Calculations on RbNaPb2As2 in P3m1 with GW (G0W0 from PBEsol) yield a computed minimum vertical band gap of 0.773 eV.
With HSE06 hybrid DFT, we obtain for Si2CSn(100) in Fmm2 (5.5 Å thick film) a computed minimum vertical band gap of 0.954 eV.
With HSE06 hybrid DFT, we obtain for Sr2SiO4 in P2_1/m a computed minimum vertical band gap of 6.167 eV.
Calculations on the (100) surface of CdZnS2 in Pmn21 (5.9 Å film) with HSE06 hybrid DFT yield a computed minimum vertical band gap of 3.289 eV.
Calculations on CdSnBi2(110) in I-42d (4.7 Å thick film) with HSE06 hybrid DFT yield a computed minimum vertical band gap of 0.961 eV.
With HSE06 hybrid DFT, we obtain for K2NaSbO4(100) in I-4 (15.3 Å thick film) a computed minimum vertical band gap of 4.178 eV.
With DFT (PBEsol), we obtain for YLuO3 in R3c a computed minimum vertical band gap of 4.227 eV.
With TM, we obtain for CuIn2Se3Cl in Cm a computed minimum vertical band gap of 0.368 eV.
With DFT (PBEsol), we obtain for Cd4ZnS4Se(010) in Imm2 (6.1 Å thick film) a computed minimum vertical band gap of 1.532 eV.
Calculations on BeZnSe2(110) in Pmn2_1 (10.2 Å thick film) with HSEsol yield a computed minimum vertical band gap of 2.567 eV.
With HSE12, we obtain for KNaZnO2(001) in C2/c (4.4 Å thick film) a computed minimum vertical band gap of 3.445 eV.
Calculations on Sr4CaO5(110) in I4/m (22.6 Å thick film) with vdW-DF yield a computed minimum vertical band gap of 2.663 eV.